Simulation summary

crystal, symmetry, functional, formation energy [eV per atom]
CrAlTi3N5, "Cm, No. 8", PET-OMat-S (machine-learned potential), -1.37
K2ZnS2O6, R-3m, GGA-PBEsol, -1.64